First-principles data

At the DFT-PBEsol level, AgCuNb in No. 194 shows a lowest optical phonon at the zone centre (negative if imaginary) of 86.48 cm⁻¹. At the PBEsol0 level, ordered Ca2SiSe3.5S0.5 in No. 6 (+0.8% biaxial strain in the (100) plane) shows a theoretical band gap of 4.00 eV.